DFT results

Task: estimate the PBE+D3 result for arsenic incorporated on the selenium sublattice (site 1 of 2) in Ga$_3$InSe$_2$Te$_2$ in P3m1 (12.5% As) (remark: doubtful: the moment doesn't fit the electron count, so bands are partly filled on this k-mesh).
Answer: total spin moment m$_s$ of the cell 0.515 μB and largest on-site spin moment 0.075 μB

Task: estimate the DFT-PBE result for bismuth incorporated on the selenium sublattice in SSeZn$_2$ in R3m (1 in 7) (remark: doubtful: the moment doesn't fit the electron count, so bands are partly filled on this k-mesh).
Answer: total spin moment m$_s$ of the cell 0.812 μB and largest on-site spin moment 0.444 μB